First-principles data

- La2Mg4NiRh (Amm2): DFT (r2SCAN) Vzz at the Ni nucleus 6.30 ×10²¹ V/m², EFG asymmetry parameter η at the Ni site 0.32, Ni NQCC (absolute value) 24.7 MHz, highest-frequency Ni NQR line 12.5 MHz, Vzz at the Rh nucleus 13.0 ×10²¹ V/m², EFG asymmetry parameter η at the Rh site 0.66